Computed values

With r²SCAN molecular dynamics, we obtain for the recoil ejection of ZnCl from the surface of Cl-for-OH exchanged (6.9 nm⁻²) reconstructed amorphous InGaZnO₄ with OH (13.2 eV recoil along the outward surface normal applied to ZnCl as a unit, bridging ligands included, 3 Zn-O, 1 Zn-Cl and 2 Cl-Zn surface bonds, Zn 1.70 Å beneath the topmost atom, 1.16 nm² supercell, T = 0 K, single MD trajectory) (remark: a learned potential made the glass) a pull-back force on ZnCl at 10.25 fs of 3.14 eV/Å, a pull-back force on ZnCl at 21.63 fs of 3.01 eV/Å, a pull-back force on ZnCl at 33.74 fs of 1.94 eV/Å, a pull-back force on ZnCl at 46.46 fs of 1.77 eV/Å, a pull-back force on ZnCl at 59.17 fs of 2.28 eV/Å and a pull-back force on ZnCl at 71.74 fs of 2.34 eV/Å.